Simulation summary

| compound | theory | remark | result |
|---|---|---|---|
| single Rh adatom at a B-type step on Rh(111) with Co in every other edge site | transition-state theory on RPBE with PBEsol's prefactor | the same calculation in r2SCAN+rVV10 missed its lab check on barriers; the added element's arrangement is assumed; only a scale, as the barrier is under 3 kT | rate per path of hopping on the terrace (400 °C) 1.1e+11 s⁻¹ |
| Ir/Ir(111), single adatom at an A-type step with alternating Ir and Ag edge atoms | transition-state theory on RPBE with r2SCAN+rVV10's prefactor | the same calculation in r2SCAN+rVV10 missed its lab check on barriers; the adatom is metastable, as it's lower once it enters or rearranges the surface; the added element's arrangement is assumed | rate per path of hopping on the terrace (25 °C) 330 s⁻¹; rate per path of hopping on the terrace (100 °C) 33000 s⁻¹; rate per path of hopping on the terrace (250 °C) 6.4e+06 s⁻¹; rate per path of hopping on the terrace (400 °C) 1.2e+08 s⁻¹ |
| single Au adatom at a close-packed step of Cu(100) | transition-state theory on r2SCAN+rVV10 | this method missed its lab check on barriers | rate per path of hopping on the terrace (25 °C) 120 s⁻¹; rate per path of hopping on the terrace (100 °C) 14000 s⁻¹; rate per path of hopping on the terrace (250 °C) 3.1e+06 s⁻¹; rate per path of hopping on the terrace (400 °C) 6.1e+07 s⁻¹ |
| single adsorbed Ru atom at a B step on Ru(0001) with a triangular microfacet and an ordered Mg in every third edge site | transition-state theory on RPBE with PBEsol's prefactor | the same calculation in r2SCAN+rVV10 missed its lab check on barriers; the adatom is metastable, as it's lower once it enters or rearranges the surface; functionals disagree on its spin; the added element's arrangement is assumed | rate per path of hopping on the terrace (25 °C) 0.83 s⁻¹; rate per path of hopping on the terrace (100 °C) 280 s⁻¹; rate per path of hopping on the terrace (250 °C) 220000 s⁻¹; rate per path of hopping on the terrace (400 °C) 8.6e+06 s⁻¹ |
| a single Rh adatom at a close-packed step of Ta(110) | transition-state theory on PBEsol | the same calculation in r2SCAN+rVV10 missed its lab check on barriers | rate per path of hopping on the terrace (25 °C) 36 s⁻¹; rate per path of hopping on the terrace (100 °C) 4900 s⁻¹; rate per path of hopping on the terrace (250 °C) 1.3e+06 s⁻¹; rate per path of hopping on the terrace (400 °C) 3e+07 s⁻¹ |